KRbN6 (space group I422) / GGA-PBEsol / cell volume per atom 17.3 Å^3/atom
CoNiCu (space group P3m1), at 8 GPa / EAM (force field) / cell volume per atom 10.8 Å^3/atom